DFT results

[TASK] CaCuZn₂Se₄ in #121: density of electronic states g(E) within roughly 0.2 eV on either side of the Fermi level = 0.984 states/eV per atom
[HSE06+D3] BiN₂F₅ in #71: atomic volume = 18.4 Å³/atom
[PBEsol] La₂FeGaC in #123: atomic volume = 20.4 Å³/atom
[r2SCAN] Cs₂KVI₆ in #225: atomic volume = 45.5 Å³/atom
[r2SCAN] Mg₄Ge₃Se₅Te₂ in #160, biaxial ε_∥ = -3%, (0001) plane: calculated bandgap energy = 0.52 eV
[vdW-DF3-opt1] ZrPtSe₂Te₂ in #164: density of electronic states g(E) within roughly 0.2 eV on either side of the Fermi level = 0.322 states/eV per atom
[PBEsol] Na₂LaBiSe₄ in #10: calculated bandgap energy = 1.51 eV
[r2SCAN] Ba₂PtNiS₆ in #225: density of electronic states g(E) within roughly 0.2 eV on either side of the Fermi level = 1.014 states/eV per atom, G_Hill = 13.80 GPa, E_VRH = 39.10 GPa, single-crystal elastic constant C11 = 97.01 GPa, single-crystal elastic constant C12 = 68.99 GPa, single-crystal elastic constant C44 = 13.66 GPa
[PBEsol] Ba3Sc4O9 in R-3, -1% biaxial strain in the (0001) plane (remark: doubtful: the cell's symmetry or starting geometry may have kept it from a lower structure): calculated bandgap energy = 3.47 eV
[r2SCAN] V₃Nb₃Ge₂Si in #189: magnetic moment per atom = 0.42 Bohr magnetons per atom
[HSE06] cubic Mg₂Ge, under uniaxial strain of +2% in the [001] direction: calculated smallest direct gap = 1.647 eV, median energy of optical transitions = 3.394 eV, strain-induced change in total energy = 2.976 meV/atom, uniaxial tensile stress (negative in compression) = 2.312 GPa [experiment: unstrained Mg2Ge (antifluorite, Fm-3m): smallest direct gap = 1.64 eV (E0 transition at k = 0, tentative assignment, electroreflectance)]
[vdW-DF3-opt1] Pd₂AgS₄ in #10 (remark: doubtful: it includes the strain energy of another functional's geometry): ΔH_f = -0.33 eV/atom
[PBEsol] Fe₂PdPtTe₈ in #12, biaxial ε_∥ = +2%, (001) plane: magnetic moment per atom = 0.16 Bohr magnetons per atom
[rev-vdW-DF2] SiCAs₂ in #31: atomic volume = 17.4 Å³/atom
[optPBE-vdW] Pt₂Al in #62, biaxial ε_∥ = -2.4%, (010) plane: density of electronic states g(E) within roughly 0.4 eV on either side of the Fermi level = 0.367 states/eV per atom
[LDA] Ni₂CoCuSn₄ in #164: density of electronic states g(E) within roughly 0.2 eV on either side of the Fermi level = 0.615 states/eV per atom
[HSE06] VCrP8 in C2 (remark: doubtful: a missing or small moment may come from starting with too little spin, or none): density of electronic states g(E) within roughly 0.2 eV on either side of the Fermi level = 0.245 states/eV per atom
[HSEsol] Ba₂SbBr in #166: bulk modulus B = 23 GPa
[HSE06] LaNi₂TaO₆ in #146: calculated smallest direct gap = 4.801 eV, G_Hill = 62.03 GPa, E_VRH = 162.7 GPa, single-crystal elastic constant C11 = 253.4 GPa, single-crystal elastic constant C12 = 127.5 GPa, single-crystal elastic constant C13 = 90.68 GPa
[HSE06] AgPbSeF in #129, biaxial ε_∥ = +2%, (001) plane: calculated bandgap energy = 1.94 eV
[HSE06] Ta₄Os₂NiPdSn₄ in #82, +3% biaxial strain in (001), no Poisson relaxation: conduction-band effective mass = 0.71 m₀
[r2SCAN] ZrB2C in R-3m: lowest zone-center optical phonon frequency (negative if imaginary) = -80.78 cm⁻¹
[HSE06] NaLa2TlSe3S in C2/m, C2/m order with 42% unlike pairs: atomic volume = 30.3 Å³/atom
[TM] IrN2 in P21/c, -2.25% biaxial strain in the (100) plane: conduction-band effective mass = 1.75 m₀
[r2SCAN+D3(BJ)] C₁₂H₈N₂Te₄ in #2, pressure: 2 GPa: lattice parameter along the a axis = 3.366 Å, lattice constant b = 8.801 Å, cell parameter along the c axis = 10.69 Å, density ρ = 3.726 g/cm3, mean nearest-neighbour distance = 1.346 Å, minimum distance from Te to its nearest neighbors = 1.723 Å
[r2SCAN+rVV10] ZrNbSe4 in P2/m, +1.5% uniaxial strain along [001]: distance from Zr to its farthest first-shell neighbor = 2.694 Å, average lateral strain = -0.289 %
[HSE06] Li₅HCl₄ in #139, under uniaxial strain of -1% in the [110] direction: average lateral strain = 0.378 %
[WC] ordered Cd₀.₇₅Hg₀.₂₅Te in #221: density of electronic states g(E) within roughly 0.2 eV on either side of the Fermi level = 0.486 states/eV per atom
[r2SCAN] Pd4Cu3Sn in I4/mmm: atomic volume = 14.3 Å³/atom
[PBEsol] Ir₂HgGa in #225: density ρ = 17.68 g/cm3, mean nearest-neighbour distance = 2.713 Å, lattice parameter along the a axis = 6.266 Å, average Hg-site bond length (8 nearest neighbors) = 2.713 Å
[Stillinger-Weber (force field)] ordered Cd₀.₇₅Hg₀.₂₅S in #38, biaxial ε_∥ = -0.75%, (010) plane: strain-induced change in total energy = 1.450 meV/atom, average of the two in-plane principal stresses (tension taken as positive) = -1.161 GPa
[r2SCAN+D3(BJ)] alpha-O, initial structure: C2/c (remark: doubtful): atomic volume = 17.4 Å³/atom